A neutral arsenic monovacancy ($\mathrm{V_{As}}$) (site 2 of 2) in Al$_3$AsN$_2$ [P3m1, no. 156] (48-atom cell, μ$_i$ = μ$_i$(pure element)) was studied in HSE06 (remark: doubtful: it includes the strain energy of another functional's geometry), where its energy of formation equals -0.32 eV.
Within PBEsol, a neutral Mo vacancy in Ti5MoCu2 [I4/mmm] (32-atom cell, from the pure elements) is found to have an energy of formation of 2.73 eV.
A neutral gadolinium interstitial ($\mathrm{Gd_{i}}$) in CsGdS$_2$ [R$\bar{3}$m, no. 166] (28-atom cell, μ$_i$ = μ$_i$(pure element)) was studied in PBEsol, where its energy of formation equals 2.63 eV.
A neutral palladium monovacancy ($\mathrm{V_{Pd}}$) (site 2 of 4) in Ca$_2$Pd$_9$Zr [P4/mmm, no. 123] (24-atom cell, μ$_i$ = μ$_i$(pure element)) was studied in HSE06 (remark: doubtful: it includes the strain energy of another functional's geometry), where its energy of formation equals 1.02 eV.
Within r²SCAN, a neutral aluminum monovacancy ($\mathrm{V_{Al}}$) in Al$_2$YZn$_2$ [I4/mmm, no. 139] (25-atom cell, μ$_i$ = μ$_i$(pure element)) is found to have an energy of formation of 1.81 eV.
A neutral Cu vacancy in Ag5CuSn2 [Fmm2] (32-atom cell, from the pure elements) was studied in PBEsol, where its energy of formation equals 0.20 eV.
Within r²SCAN, a neutral vanadium monovacancy ($\mathrm{v_{V}}$) in GaRh$_2$V [I4/mmm, no. 139] (32-atom cell, μ$_i$ = μ$_i$(pure element)) is found to have an energy of formation of 1.70 eV.
Within PBEsol, a neutral mercury-on-selenium antisite defect ($\mathrm{Hg_{Se}}$) (next to 4 Hg) in CdHg$_5$Se$_2$Te$_4$ [Cm, no. 8] (36-atom cell, μ$_i$ = μ$_i$(pure element)) is found to have an energy of formation of 1.67 eV.
Within PBEsol+D3(BJ), a neutral phosphorus-on-arsenic antisite defect ($\mathrm{P_{As}}$) (site 2 of 2) in As$_2$Ga$_6$NP$_3$ [Pm, no. 6] (24-atom cell, μ$_i$ = μ$_i$(pure element)) (remark: doubtful: it includes the strain energy of another functional's geometry) is found to have an energy of formation of -0.22 eV.
A neutral Ag vacancy in BaLa3Ag4 [P4/mmm] (32-atom cell, from the pure elements) was studied in r²SCAN, where its energy of formation equals 0.95 eV.
A neutral Pt vacancy (site 4 of 4) in Pt4S3Te5 [P3m1] (36-atom cell, from the pure elements) was studied in PET-OMat-S (machine-learned potential) (remark: doubtful: it includes the strain energy of another functional's geometry), where its energy of formation equals 2.96 eV.
A neutral selenium-on-chromium antisite defect ($\mathrm{Se_{Cr}}$) in AsCrSe [Pca2$_1$, no. 29] (24-atom cell, μ$_i$ = μ$_i$(pure element)) was studied in HSE06 (remark: doubtful: it includes the strain energy of another functional's geometry), where its energy of formation equals 3.37 eV.
Within HSE06, a neutral niobium-on-tellurium antisite defect ($\mathrm{Nb_{Te}}$) (site 2 of 3) in GaNb$_4$Se$_2$Te$_6$ [Imm2, no. 44] (26-atom cell, μ$_i$ = μ$_i$(pure element)) (remark: doubtful: it includes the strain energy of another functional's geometry) is found to have an energy of formation of 3.03 eV.
Within PET-MAD-S 1.6 (machine-learned potential), a neutral nitrogen monovacancy ($\mathrm{V_{N}}$) (next to 2 Al, 1 Ga and 1 In) in Al$_4$GaIn$_3$N$_8$ [P$\bar{4}$, no. 81] (32-atom cell, μ$_i$ = μ$_i$(pure element)) is found to have an energy of formation of 3.07 eV.
Within PBEsol, a neutral phosphorus-on-arsenic antisite defect ($\mathrm{P_{As}}$) (site 3 of 3) in As$_3$Nb$_5$P$_3$Ta [Imm2, no. 44] (48-atom cell, μ$_i$ = μ$_i$(pure element)) is found to have an energy of formation of -0.70 eV.
Neutral interstitial hydrogen ($\mathrm{H_{i}}$) in CoLaNi [P$\bar{6}$m2, no. 187] (24-atom cell, μ$_i$ = μ$_i$(pure element)) was studied in PBEsol, where its energy of formation equals -0.44 eV.
A neutral Ru vacancy (next to 8 Ru and 4 W) in W2Ru5Ir [I4/mmm] (32-atom cell, from the pure elements) was studied in PBEsol, where its energy of formation equals 3.07 eV.
A neutral strontium interstitial ($\mathrm{Sr_{i}}$) in strontium orthogermanate [I4/mmm, no. 139] (35-atom cell, μ$_i$ = μ$_i$(pure element)) was studied in SevenNet-0 (machine-learned potential) (remark: doubtful), where its energy of formation equals 3.11 eV.
A neutral bromine-on-thallium antisite defect ($\mathrm{Br_{Tl}}$) in Br$_4$PdTl$_2$ [P4/mmm, no. 123] (28-atom cell, μ$_i$ = μ$_i$(pure element)) was studied in HSE06, where its energy of formation equals 3.84 eV.
Within r²SCAN, a neutral tellurium-on-selenium antisite defect ($\mathrm{Te_{Se}}$) in Pb$_6$S$_3$Se$_2$Te [P$\bar{3}$m1, no. 164] (36-atom cell, μ$_i$ = μ$_i$(pure element)) is found to have an energy of formation of 0.50 eV.
Within r²SCAN, neutral interstitial oxygen ($\mathrm{O_{i}}$) in AsHfMo [P31m, no. 157] (27-atom cell, μ$_i$ = μ$_i$(pure element)) (remark: doubtful) is found to have an energy of formation of -1.63 eV.
A neutral O vacancy (4-fold site) in RuCu2O5 [C2/m] (32-atom cell, from the pure elements) was studied in PBEsol, where its energy of formation equals 1.78 eV.
A neutral lanthanum-on-hafnium antisite defect ($\mathrm{La_{Hf}}$) in Hf$_2$LaNaO$_6$ [Imm2, no. 44] (30-atom cell, μ$_i$ = μ$_i$(pure element)) was studied in HSE06, where its energy of formation equals 5.19 eV.
Within PBEsol+SOC, a neutral Au-on-Nb antisite in NbAu2 [I4/mmm] (27-atom cell, Nb-rich) is found to have an energy of formation of 1.42 eV.
Within r²SCAN, a neutral Te vacancy (6-fold site) in Te2Se [R3m] (48-atom cell, Te-rich) (remark: doubtful: it includes the strain energy of another functional's geometry) is found to have an energy of formation of 0.54 eV.
A neutral titanium monovacancy ($\mathrm{V_{Ti}}$) (14-fold site) in GaSi$_2$Ti$_5$ [I4/mcm, no. 140] (32-atom cell, μ$_i$ = μ$_i$(pure element)) was studied in HSE06 (remark: doubtful: it includes the strain energy of another functional's geometry), where its energy of formation equals 2.90 eV.
Within MACE-MPA-0 (machine-learned potential), a neutral gadolinium-on-aluminum antisite defect ($\mathrm{Gd_{Al}}$) in gadolinium orthoaluminate [R$\bar{3}$c, no. 167] (40-atom cell, μ$_i$ = μ$_i$(pure element)) is found to have an energy of formation of 2.61 eV.
A neutral zirconium monovacancy ($\mathrm{V_{Zr}}$) (site 2 of 2) in zirconium(IV) oxide [C2/m, no. 12] (36-atom supercell, O-rich conditions) was studied in optB88-vdW (remark: doubtful: it includes the strain energy of another functional's geometry), where its energy of formation equals 6.28 eV.
Within HSE06, a neutral Se vacancy (site 1 of 2) in Tl2Cu2SnSe4 [Fmm2] (36-atom cell, from the pure elements) (remark: doubtful: it includes the strain energy of another functional's geometry) is found to have an energy of formation of 1.00 eV.
Within HSE06, a neutral niobium monovacancy ($\mathrm{V_{Nb}}$) (site 2 of 5) in MoNb$_{14}$Ta [P4/mmm, no. 123] (32-atom cell, μ$_i$ = μ$_i$(pure element)) (remark: doubtful: it includes the strain energy of another functional's geometry) is found to have an energy of formation of 2.59 eV.
A neutral cadmium monovacancy ($\mathrm{V_{Cd}}$) (site 1 of 5) in Cd$_5$Se$_2$Te$_6$Zn$_3$ [R3m, no. 160] (48-atom cell, μ$_i$ = μ$_i$(pure element)) was studied in PBEsol, where its energy of formation equals 1.85 eV.
A neutral oxygen monovacancy ($\mathrm{V_{O}}$) (4-fold site) in Ca$_2$IrO$_4$ [Cmmm, no. 65] (28-atom cell, μ$_i$ = μ$_i$(pure element)) was studied in r²SCAN, where its energy of formation equals 3.68 eV.